LaPtGe3 [P2/m], (100) surface, 12.7 Å film | HSE06 (remark: doubtful: it includes the strain energy of another functional's geometry) | specific surface energy 1.1 J m⁻²
Ba₂Pd₃As₃ [Immm, #71], neutral vacancy on the Pd sublattice (site 2 of 4), 32-atom supercell, referenced to the pure elements | PET-MAD-S 1.6 (machine-learned potential) | defect formation enthalpy ΔH_f 0.9 eV
β-TiCu₄, (100) facet, film thickness 8.9 Å | r2SCAN+D3(BJ) | specific surface energy 2.5 J m⁻²
Y₂SSeH₂ [P3̄m1, #164], neutral vacancy on the Se sublattice, 24 atoms per supercell | r²SCAN | mean radial displacement of the defect's first coordination shell (positive outward) -0.042 angstrom | largest host-atom relaxation distance 0.091 angstrom
VSCl [C2/m, #12], two-dimensional crystal, layer count 1 | HSE06+D3(BJ) (remark: doubtful: this k-mesh is coarse for a metal) | ionization energy 6.7 eV
Li₆UO₆ [R3̄m, #166], F atom occupying an O lattice site, substitution level 1/24 | SevenNet-l3i5+D3(BJ) (machine-learned potential) | substitution energy -1.2 eV
SrAl [Cmcm], neutral Al vacancy (10-fold site), 32-atom cell, Al-rich | rMS-RPBEl (remark: doubtful: it includes the strain energy of another functional's geometry) | defect formation enthalpy ΔH_f 1.0 eV
IrZn₂Ge [P6₃/mmc, #194], (0001) facet, film thickness 12.3 Å | PBEsol | specific surface energy 1.2 J m⁻²